Calculated properties

We ran HSE06 with spin–orbit coupling on holes in ZnCdSe2 in P-4m2, No. 115 and found that its highest power factor over relaxation time (300 K) is 6.6 ×10¹⁰ W/(m K² s), its highest power factor over relaxation time (600 K) is 22 ×10¹⁰ W/(m K² s) and its highest power factor over relaxation time (900 K) is 47 ×10¹⁰ W/(m K² s).
We ran r2SCAN on RuCa2O4 in Pbca, No. 61 (at a temperature of 600 K) and found that its frequency below which heat is carried (50%) is 75 cm-1 and its frequency below which heat is carried (90%) is 232 cm-1.
We ran r2SCAN+rVV10 and r2SCAN on Ga2MgTe3Se in P1, No. 1 and found that its largest longitudinal e is 0.14 C/m², its largest longitudinal d is 2.9 pC/N, its largest shear d is 5.4 pC/N, its size of hydrostatic d is 0.3 pC/N, its largest longitudinal g is 32.8 mV m/N and its largest thickness coupling k2 is 0.3 %.
We ran r2SCAN+U on VYO3 in P6_3cm, No. 185 (at a temperature of 600 K) and found that its lattice thermal conductivity is 5.4 W/(m K), its isotopically pure lattice thermal conductivity is 5.5 W/(m K), its lattice thermal conductivity in 100 nm grains is 4.0 W/(m K), its lattice thermal diffusivity is 1.8 mm²/s, its isochoric heat capacity is 3.08 MJ/(m³ K) and its heat capacity weighted anharmonic linewidth percent of frequency is 3.9.
We ran r2SCAN+U on Ruddlesden-Popper Sr3Fe2O6 in I4/mmm and found that its net magnetic moment is 0.00 μB/atom.
We ran r2SCAN on Ag3HfF7 in Cm and found that its strongest Raman line is 81 cm-1, its strongest Raman line percent of area is 20, its strongest Raman line efficiency is 42 ×10⁻⁹ per cm per sr, its total Raman efficiency is 200 ×10⁻⁹ per cm per sr and its mean electronic permittivity is 2.91.
When ZrBaN2 in P4/nmm, No. 129 is calculated with r2SCAN, the vibrational free energy (50 K) is 53 meV/atom, the vibrational free energy (100 K) is 50 meV/atom, the vibrational free energy (200 K) is 36 meV/atom, the vibrational free energy (298 K) is 14 meV/atom, the vibrational free energy (600 K) is -94 meV/atom and the vibrational free energy (1000 K) is -293 meV/atom.
We ran r2SCAN+rVV10 on SrK3Rb3I8 in R-3m, No. 166 and found that its isochoric specific heat at 298 K is 0.250 J/(g K).
When InMg2PN4 in Pmn2_1, No. 31 is calculated with r2SCAN, the elastic constant (C11) is 288 GPa, the elastic constant (C12) is 107 GPa, the elastic constant (C13) is 92.7 GPa, the elastic constant (C22) is 268 GPa, the elastic constant (C23) is 84.3 GPa and the elastic constant (C33) is 290 GPa.
When AlY3O6 in Cmc2_1, No. 36 (at a temperature of 600 K) is calculated with r2SCAN, the frequency below which heat is carried (50%) is 71 cm-1 and the frequency below which heat is carried (90%) is 257 cm-1.
When SnGaCuSe4 in I-4, No. 82 is calculated with r2SCAN and r2SCAN+rVV10, the largest Pockels coefficient is 6.43 pm/V, the largest n3r is 180 pm/V and the largest n3r over the permittivity along the field is 15.6 pm/V.
When SrCl2·6H2O in P321 is calculated with r2SCAN+rVV10, the vibrational free energy (50 K) is 197 meV/atom, the vibrational free energy (100 K) is 196 meV/atom, the vibrational free energy (200 K) is 187 meV/atom, the vibrational free energy (298 K) is 173 meV/atom, the vibrational free energy (600 K) is 103 meV/atom and the vibrational free energy (1000 K) is -33 meV/atom.